Within DFT (r2SCAN), a-Zn-W-Ge-In-O (cation ratio Zn:W:Ge:In = 60:20:11:9) (remark: a learned potential made the glass) is found to have a total dielectric constant (electronic + ionic) of 14.1.
Within DFT (r2SCAN), a-Si-Ba-Al-Zr-O (cation ratio Si:Ba:Al:Zr = 58:26:8:8) (remark: a learned potential made the glass) is found to have a total dielectric constant (electronic + ionic) of 8.13.
amorphous germanium-tellurium-selenium (30 at.% Ge, 22 at.% Te and 48 at.% Se) was studied in DFT (r2SCAN) (remark: a learned potential made the glass), where its total dielectric constant (electronic + ionic) equals 12.4.
Within DFT (r2SCAN), amorphous Si70K30 oxide (remark: a learned potential made the glass) is found to have a total dielectric constant (electronic + ionic) of 5.58.
a-Si18.9Al10.9Y7.9O54.8N7.5 was studied in DFT (r2SCAN) (remark: a learned potential made the glass), where its total dielectric constant (electronic + ionic) equals 8.25.
a-Ta-Ti-Nb-Te-O (cation ratio Ta:Ti:Nb:Te = 14:11:7:68) was studied in DFT (r2SCAN) (remark: a learned potential made the glass), where its total dielectric constant (electronic + ionic) equals 23.1.
Within DFT (r2SCAN), amorphous N37Si36H27 at 2.754 g/cm³ (remark: a learned potential made the glass) is found to have a total dielectric constant (electronic + ionic) of 9.04.
amorphous Zr61Ti39 oxide was studied in DFT (r2SCAN) (remark: a learned potential made the glass), where its total dielectric constant (electronic + ionic) equals 25.0.
a-Ti-Nb-Pb-O (cation ratio Ti:Nb:Pb = 74:20:6) was studied in DFT (r2SCAN) (remark: a learned potential made the glass), where its total dielectric constant (electronic + ionic) equals 31.8.
a-Si31.1B6.4O43.7N18.7 was studied in DFT (r2SCAN) (remark: a learned potential made the glass), where its total dielectric constant (electronic + ionic) equals 5.00.
Within DFT (r2SCAN), amorphous Si40Ge21Te39 (remark: a learned potential made the glass) is found to have a total dielectric constant (electronic + ionic) of 16.5.
amorphous Hf-doped In2O3 (24 cation % Hf) was studied in DFT (r2SCAN) (remark: a learned potential made the glass), where its total dielectric constant (electronic + ionic) equals 16.8.
Within DFT (r2SCAN), a-Si38.5O30.8N30.8 (remark: a learned potential made the glass) is found to have a total dielectric constant (electronic + ionic) of 5.96.
Within DFT (r2SCAN), a-Si32.5Ca3.6O54.3N9.6 (remark: a learned potential made the glass) is found to have a total dielectric constant (electronic + ionic) of 5.66.
Within DFT (r2SCAN), a-(Ti0.83Zr0.17)O2 (remark: a learned potential made the glass) is found to have a total dielectric constant (electronic + ionic) of 32.0.
a-ZTO (Zn:Sn = 56:44) was studied in DFT (r2SCAN) (remark: a learned potential made the glass), where its total dielectric constant (electronic + ionic) equals 14.1.
Within DFT (r2SCAN), a-Si28.9Al12.4O23.5N35.2 (remark: a learned potential made the glass) is found to have a total dielectric constant (electronic + ionic) of 7.60.
amorphous Nb50La27Hf23 oxide was studied in DFT (r2SCAN) (remark: a learned potential made the glass), where its total dielectric constant (electronic + ionic) equals 19.6.
Within DFT (r2SCAN), a-La-Ta-Hf-O (cation ratio La:Ta:Hf = 68:27:5) (remark: a learned potential made the glass) is found to have a total dielectric constant (electronic + ionic) of 25.0.
amorphous Si66B34 oxynitride with 43% N was studied in DFT (r2SCAN) (remark: a learned potential made the glass), where its total dielectric constant (electronic + ionic) equals 5.62.
a-Si:H (35 at.% H, 2.253 g/cc) was studied in DFT (r2SCAN) (remark: a learned potential made the glass), where its total dielectric constant (electronic + ionic) equals 12.8.
a-(Ti0.91Si0.09)O2 was studied in DFT (r2SCAN) (remark: a learned potential made the glass), where its total dielectric constant (electronic + ionic) equals 29.8.
Within DFT (r2SCAN), a-Ta-Si-Zr-Y-O (cation ratio Ta:Si:Zr:Y = 38:30:22:10) (remark: a learned potential made the glass) is found to have a total dielectric constant (electronic + ionic) of 13.7.
amorphous Si58B33Ti9 oxide was studied in DFT (r2SCAN) (remark: a learned potential made the glass), where its total dielectric constant (electronic + ionic) equals 4.08.
a-Si28.7B4.4Al3.7O50.6N12.6 was studied in DFT (r2SCAN) (remark: a learned potential made the glass), where its total dielectric constant (electronic + ionic) equals 4.71.
a-Si0.36B0.3N0.34:H (50 at.% H, 2.153 g/cc) was studied in DFT (r2SCAN) (remark: a learned potential made the glass), where its total dielectric constant (electronic + ionic) equals 8.47.
Within DFT (r2SCAN), amorphous silver-silicon-sulfur (8 at.% Ag, 29 at.% Si and 63 at.% S) (remark: a learned potential made the glass) is found to have a total dielectric constant (electronic + ionic) of 7.05.
amorphous germanium-tellurium-sulfur (33 at.% Ge, 17 at.% Te and 50 at.% S) was studied in DFT (r2SCAN) (remark: a learned potential made the glass), where its total dielectric constant (electronic + ionic) equals 9.29.
amorphous Zn52Ga28W20 oxide was studied in DFT (r2SCAN) (remark: a learned potential made the glass), where its total dielectric constant (electronic + ionic) equals 12.1.
Within DFT (r2SCAN), melt-quenched amorphous Si–Zr–Y–O–N (25.3 at.% Si, 6.4 at.% Zr, 6 at.% Y, 41.7 at.% O and 20.5 at.% N) (remark: a learned potential made the glass) is found to have a total dielectric constant (electronic + ionic) of 10.5.
amorphous As50Ga17Se33 was studied in DFT (r2SCAN) (remark: a learned potential made the glass), where its total dielectric constant (electronic + ionic) equals 14.4.
a-Hf27.7Si10.8O30.8N30.8 was studied in DFT (r2SCAN) (remark: a learned potential made the glass), where its total dielectric constant (electronic + ionic) equals 18.7.